Calculated properties

According to r2SCAN ΔSCF on r2SCAN+rVV10 geometries, an F atom (bonded to Si; one of 2 alike) of intact adsorbed SiF4 on aminated m-HfO2(001) (3.8 μ-NH2 nm⁻², 3.8 μ-OH nm⁻²) (coverage 0.95 per nm²) (remark: not checked against measurements; the surface is metastable, as it has a lower form) has a F 1s core-level shift (CLS) from the line of F bound to Si in gas-phase SiF4 of -4.61 eV, an initial-state component of the F 1s binding energy shift with respect to F bound to Si in gaseous SiF4 of -2.81 eV and an electronic relaxation part of the fluorine 1s XPS shift, referenced to F attached to Si in SiF4 vapour of -1.80 eV.